Within r2SCAN+rVV10, the reaction Ge-H* + ZrCl4 → Ge-Cl* + ZrHCl3 (ligand's swap with surface hydrogen) on Ge(100)-(2×1):H, one H per surface dimer atom (surface cell area 1.28 nm²) is found to have a Ge-Cl bond length of the newly formed bond in the product of 2.19 Å. The etch step (*Ge)2(*SiCl)GeCl + Cl(g) → (*Ge)(*SiCl)GeCl2 + *Ge• (Cl• breaking the Ge-Ge back bond) on (2×1)-reconstructed Si0.5Ge0.5(100) surface with each dimer atom terminated by one chlorine atom (at a site with one Ge that starts bonded to Cl at 2.16, Ge at 2.44, Ge at 2.45 and Si at 2.47 Å, whose 2.44 Å bond breaks, 1.22 nm² cell) was studied in r2SCAN+rVV10 (remark: one random arrangement of the alloy), where its length of the newly formed Ge–Cl bond in the product equals 2.19 Å.